Simulation summary

## tetragonal Cr1 Cu1 Fe1 Ga1 in #99, 4 GPa
PBE results
density of electronic states g(E) within roughly 0.4 eV on either side of the Fermi level: 0.787 states/eV per atom
maximum local spin moment: 3.029 μ_B

## rhombohedral Co1 Ir1 in #166, (112̄0) biaxial strain, ε∥ = -2.4%, ε⊥ = 0
PBE results
density of electronic states g(E) within roughly 0.4 eV on either side of the Fermi level: 1.221 states/eV per atom
maximum local spin moment: 1.343 μ_B

## Sr2ZrRuO6 in P4/mbm, -1% uniaxial strain along [110]
r2SCAN results
density of electronic states g(E) within roughly 0.4 eV on either side of the Fermi level: 0.348 states/eV per atom

## Chevrel-phase Mo₆InSe₈ in #148, (0001)-plane biaxial strain: +2%
PBEsol results
density of electronic states g(E) within roughly 0.4 eV on either side of the Fermi level: 0.566 states/eV per atom
strain energy Es: 4.238 meV per atom
average in-plane normal stress (+ tensile, − compressive): 1.671 GPa

## monoclinic Pt2 Re1 S8 Sn1 in #8
rVV10 results
density of electronic states g(E) within roughly 0.4 eV on either side of the Fermi level: 0.336 states/eV per atom
spin polarization near the Fermi level: 11.34 %
maximum local spin moment: 0.400 μ_B

## monoclinic Hf1 N6 Ti5 in #12, (010)-plane biaxial strain: +1.6%
LAK results
density of electronic states g(E) within roughly 0.4 eV on either side of the Fermi level: 0.440 states/eV per atom
strain energy Es: 9.296 meV per atom
average in-plane normal stress (+ tensile, − compressive): 8.655 GPa

## trigonal Ge2 Ni7 Si2 in #156, 8 GPa
AM05 results
density of electronic states g(E) within roughly 0.4 eV on either side of the Fermi level: 0.492 states/eV per atom

## Hf5ZrN6 in P-6m2, -3.6% biaxial strain in the (11-20) plane
WC results
density of electronic states g(E) within roughly 0.4 eV on either side of the Fermi level: 0.216 states/eV per atom